B2GP-PLYP-D3(BJ)//ωB97X-D3(BJ) predicts that gaseous RuO2F⁺ (triplet, cation of: fluorodioxoruthenium) (remark: the singlet is spin-contaminated, so the true gap may differ much; a ground state's spin is unsure; spin-contaminated) has a singlet–triplet splitting ΔEST (singlet minus triplet, no ZPE) of 0.12 eV.

B2GP-PLYP-D3(BJ)//ωB97X-D3(BJ) predicts that gaseous MoCl4(NCMe) (name: (acetonitrile)tetrachloromolybdenum) (remark: the singlet is spin-contaminated, so the true gap is probably about twice this) has a singlet–triplet splitting ΔEST (singlet minus triplet, no ZPE) of 0.35 eV.

ωB97M-V//ωB97X-D3(BJ) predicts that gaseous ZrCpH (name: (cyclopentadienyl)hydridozirconium) (remark: the singlet is spin-contaminated, so the true gap is probably about twice this) has a singlet–triplet splitting ΔEST (singlet minus triplet, no ZPE) of 0.10 eV.

PBE0-D3(BJ)//ωB97X-D3(BJ) predicts that gaseous Ni(EtCp)F (name: (ethylcyclopentadienyl)fluoronickel) (remark: the singlet is spin-contaminated, so the true gap is probably about twice this) has a singlet–triplet splitting ΔEST (singlet minus triplet, no ZPE) of 0.49 eV.

r2SCAN-D4//ωB97X-D3(BJ) gives gaseous Ir(SiH3) (name: (silyl)iridium) (remark: the singlet is spin-contaminated, so the true gap is probably about twice this) a singlet–triplet splitting ΔEST (singlet minus triplet, no ZPE) of 0.23 eV.

ωB97M-V//ωB97X-D3(BJ) gives gaseous MoH2Cl2 (name: dichlorodihydridomolybdenum) (remark: the singlet is spin-contaminated, so the true gap is probably about twice this) a singlet–triplet splitting ΔEST (singlet minus triplet, no ZPE) of 0.31 eV.

PBE0-D3(BJ)//ωB97X-D3(BJ) gives gaseous RuHF2⁻ (triplet, anion of: difluorohydridoruthenium) (remark: the singlet is spin-contaminated, so the true gap is probably about twice this) a singlet–triplet splitting ΔEST (singlet minus triplet, no ZPE) of 0.38 eV.

ωB97M-V//ωB97X-D3(BJ) gives gaseous Ir(EtCp) (name: (ethylcyclopentadienyl)iridium) a singlet–triplet splitting ΔEST (singlet minus triplet, no ZPE) of 0.39 eV.

PBE0-D3(BJ)//ωB97X-D3(BJ) gives gaseous Mo(O)Et⁻ (triplet, anion of: ethyloxomolybdenum) (remark: the singlet is spin-contaminated, so the true gap is probably about twice this; a ground state's spin is unsure) a singlet–triplet splitting ΔEST (singlet minus triplet, no ZPE) of 0.24 eV.

B2GP-PLYP-D3(BJ)//ωB97X-D3(BJ) gives gaseous Hf(EtCp)⁻ (triplet, anion of: (ethylcyclopentadienyl)hafnium) (remark: a ground state's spin is unsure; spin-contaminated) a singlet–triplet splitting ΔEST (singlet minus triplet, no ZPE) of 0.03 eV.

PBE0-D3(BJ)//ωB97X-D3(BJ) predicts that gaseous Ti(NMe2)(OH) (name: (dimethylamido)(hydroxo)titanium) (remark: the singlet is spin-contaminated, so the true gap is probably about twice this) has a singlet–triplet splitting ΔEST (singlet minus triplet, no ZPE) of 0.38 eV.

B2GP-PLYP-D3(BJ)//ωB97X-D3(BJ) gives gaseous Te(vinyl)⁺ (triplet, cation of: vinyltellurium) (remark: the singlet is spin-contaminated, so the true gap is probably about twice this) a singlet–triplet splitting ΔEST (singlet minus triplet, no ZPE) of 0.31 eV.

r2SCAN-D4//ωB97X-D3(BJ) gives gaseous Hf(MeCp)2 (name: bis(methylcyclopentadienyl)hafnium) (remark: the singlet is spin-contaminated, so the true gap is probably about twice this; a ground state's spin is unsure) a singlet–triplet splitting ΔEST (singlet minus triplet, no ZPE) of 0.04 eV.

PBE0-D3(BJ)//ωB97X-D3(BJ) gives gaseous Mo(NH2)3⁺ (triplet, cation of: triamidomolybdenum) (remark: the singlet is spin-contaminated, so the true gap is probably about twice this) a singlet–triplet splitting ΔEST (singlet minus triplet, no ZPE) of 0.33 eV.

r2SCAN-D4//ωB97X-D3(BJ) gives gaseous NFBr⁻ (triplet, in loosely held pieces, anion of: bromofluoronitrogen) a singlet–triplet splitting ΔEST (singlet minus triplet, no ZPE) of 0.47 eV.

ωB97M-V//ωB97X-D3(BJ) predicts that gaseous NbMe2⁺ (triplet, cation of: dimethylniobium) (remark: the singlet is spin-contaminated, so the true gap is probably about twice this) has a singlet–triplet splitting ΔEST (singlet minus triplet, no ZPE) of 0.26 eV.